Calculations on Fe3Al3Ge4 [Im-3m] with DFT-r2SCAN yield a largest atom-resolved magnetic moment of 1.89 μB, a μ_0M of 0.00 T, an abs(P(E_F)) of 0.00 % and an energy gain of the FM state over the most stable alternative spin configuration of -57 meV per magnetic atom.

With DFT-r2SCAN, we obtain for Hf4TiC5 [I4/m] a net spin moment of 0.00 μB per atom.

Calculations on Mn2Sc2Se5 [Cm, No. 8] with r2SCAN+rVV10 yield a largest atom-resolved magnetic moment of 4.38 μB, a μ_0M of 0.07 T and an energy gain of the FM state over the most stable alternative spin configuration of -72 meV per magnetic atom.

Calculations on Mn13O16(PO4)2 [I-4c2, No. 120] with r2SCAN+U yield a mean atomic volume of 10.7 Å^3/atom.